Simulation summary

According to r2SCAN molecular dynamics, the recoil ejection of AlF from the surface of initially clean Al(110) with 1.1 F atoms added per nm² (one run with AlF recoiling as a unit at an initial 2.492 eV along the outward normal, bound to the surface by 7 Al–Al bonds, its Al starting 1.68 Å below the uppermost atom, 0.90 nm² supercell at 0 K) has a kinetic energy of AlF along the surface normal at t = 16.52 fs of 2.15 eV, a kinetic energy of AlF along the surface normal at t = 35.39 fs of 1.52 eV, a kinetic energy of AlF along the surface normal at t = 58.28 fs of 0.97 eV, a kinetic energy of AlF along the surface normal at t = 84.43 fs of 0.61 eV and a kinetic energy of AlF along the surface normal at t = 120.39 fs of 0.36 eV.